Computed values

Sr6Al7O16 (I-43d, no. 220) (at a temperature of 600 K) was studied in r2SCAN (remark: metallic, and in good metals electrons carry most of the heat; the lattice part leaves out scattering by electrons, so may be too high), where its κph with boundary scattering for 100 nm grains equals 1.9 W/(m·K), its ρc_v equals 2.32 MJ/(m³ K), its Cv-weighted anharmonic phonon linewidth as % of frequency equals 4.1 and its 3rd-order/2nd-order force ratio in percent for thermal displacements with classical statistics equals 23. CaAl2SiO4(OH)4 (I41/a) (at 300 K) was studied in r2SCAN, where its κph with boundary scattering for 100 nm grains equals 5.5 W/(m·K) and its Cv-weighted anharmonic phonon linewidth as % of frequency equals 1.7. α-Sr3(PO4)2 (R-3m, no. 166) (at a temperature of 300 K) was studied in r2SCAN, where its κph with boundary scattering for 100 nm grains equals 1.8 W/(m·K), its thermal diffusivity of the lattice equals 0.89 mm²/s and its Cv-weighted anharmonic phonon linewidth as % of frequency equals 3.1. Within r2SCAN, BaAl2O4 (Ama2) (at 300 K) is found to have a κph with boundary scattering for 100 nm grains of 2.0 W/(m·K) and a Cv-weighted anharmonic phonon linewidth as % of frequency of 5.4. CaHf4(PO4)6 (R-3, no. 148) (at a temperature of 300 K) was studied in r2SCAN, where its κph with boundary scattering for 100 nm grains equals 1.2 W/(m·K) and its Cv-weighted anharmonic phonon linewidth as % of frequency equals 3.2.